Calculated properties

## trigonal Zn2KRb3F9 (No. 164)
r2SCAN meta-GGA results
total magnetic moment per atom: 0.07 μB per atom

## CaSnI$_{4}$ (C2/m)
r2SCAN+rVV10 results
calculated spin-orbit-corrected direct band-gap energy: 2.39 eV